gas-phase reaction AlH2Cl → AlCl + H2; PBE0-D3(BJ); magnitude of the transition state's imaginary frequency 1297 cm-1; shortest Al-H distance in the transition state (breaking bond) 1.586 Å; longest Al-H distance in the transition state (breaking bond) 1.833 Å; H-H distance in the transition state (forming bond) 1.407 Å
monoclinic (P21/c) HfO2 with La on 3.12% of the cation sites and F on 1.56% of the anion sites, stress-free, one quasi-random Hf31LaO63F cell; DFT (PBEsol) (remark: not checked against measurements); energy relative to the polar Pca21 phase -52.1 meV per formula unit
wurtzite GaN with 8.33% Sc on the cation sublattice, (0001) film at +1% biaxial strain, one quasi-random Ga44Sc4N48 cell, lowest unconstrained path found for polarization reversal in 48 formula units; DFT (r2SCAN) (remark: not checked against measurements); switching barrier 101.7 meV per formula unit
a Si dangling bond (backed by three O) near the interface of SiO2 on Si(001) under 1.5% biaxial tension, 3.6 Å into the amorphous SiO2 from interface 2; hybrid DFT (HSE06) (remark: one site in one model); net spin moment (charge state +1) 0.00 μB; length of the Si atom's shortest bond, to O (charge state +1) 1.552 Å; intrinsic atomic orbital (IAO) charge of the Si atom (charge state +1) 1.93 e